Calculated properties

SiC in P63mc, interstitial N at the core of the basal 90° Shockley partial dislocation with C core atoms, 4H polytype, Burgers vector 1/3⟨1-100⟩, line along ⟨11-20⟩, glide plane (0001), core structure: glide set, with the single-period reconstruction, one defect per 12.3 Å of line; dielectric-dependent r2SCAN hybrid on r2SCAN geometries (remark: the same calculation in r2SCAN missed its lab check in Si; the core shifts or is rebuilt, so it depends on the defects' spacing); binding energy to the dislocation (positive if they attract, Fermi level at mid-gap, charge +1 at the core and 0 in the bulk): 6.13 eV
GaAs in F-43m, Fe on Ga's site at the As core of the Frank partial of vacancy type, Burgers vector 1/3⟨111⟩, line along ⟨110⟩, fault plane (111), lowest core structure found, one defect per 16.0 Å of line; HSE06 on r2SCAN geometries (remark: the same calculation in r2SCAN missed its lab check in Si); binding energy to the dislocation (positive if they attract, charge 0): 0.79 eV
Ge in Fd-3m, interstitial Ti at the perfect screw dislocation, Burgers vector 1/2⟨110⟩, line along ⟨110⟩, core structure: glide set, reconstructed with a double period, one defect per 16.1 Å of line; HSE06 on r2SCAN geometries (remark: the same calculation in r2SCAN missed its lab check in Si; the core shifts or is rebuilt, so it depends on the defects' spacing; an electronic state is unsure); binding energy to the dislocation (positive if they attract, Fermi level 48% of the way up the gap, charge -1 at the core and +1 in the bulk): 1.07 eV
GaSb in F-43m, Zn_i at the 90° Sb-core Shockley partial, Burgers vector 1/6⟨112⟩, line along ⟨110⟩, glide plane (111), core structure: glide set, with the double-period reconstruction, one defect per 17.3 Å of line; dielectric-dependent r2SCAN hybrid on r2SCAN geometries (remark: the same calculation in r2SCAN missed its lab check in Si; the core shifts or is rebuilt, so it depends on the defects' spacing; includes the potential of a charged line, which depends on the cell; an electronic state is unsure); binding energy to the dislocation (positive if they attract, Fermi level at mid-gap, charge -2 at the core and 0 in the bulk): 1.27 eV
Nb in Im-3m, interstitial F at the 1/2⟨111⟩ 71° mixed dislocation, Burgers vector 1/2⟨111⟩, line along ⟨111⟩, glide plane (110), one defect per 8.5 Å of line; DFT-PBEsol (remark: the same calculation in r2SCAN missed its lab check in other metals); binding energy to the dislocation (positive if they attract): 0.66 eV
Si in Fd-3m, Ta_i at the core of the undissociated screw dislocation, Burgers vector 1/2⟨110⟩, line along ⟨110⟩, core structure: glide set, reconstructed with a double period, one defect per 15.4 Å of line; DFT-r2SCAN (remark: this method missed its lab check); binding energy to the dislocation (positive if they attract, Fermi level 0.21 eV above the valence band): 1.19 eV; binding energy to the dislocation (positive if they attract, Fermi level 0.57 eV above the valence band): 1.38 eV
BAs in F-43m, interstitial O at the As core of the 30° Shockley partial, Burgers vector 1/6⟨112⟩, line along ⟨110⟩, glide plane (111), core structure: glide set, with its core atoms paired along the line, one defect per 13.5 Å of line; DFT-r2SCAN (remark: this method missed its lab check in Si; the clean dislocation would itself be charged); binding energy to the dislocation (positive if they attract, charge 0): 1.77 eV
W in Im-3m, Ar on W's site at the 1/2⟨111⟩ 71° mixed dislocation, Burgers vector 1/2⟨111⟩, line along ⟨111⟩, glide plane (110), one defect per 8.2 Å of line; DFT-PBEsol (remark: the same calculation in r2SCAN missed its lab check); binding energy to the dislocation (positive if they attract): 2.31 eV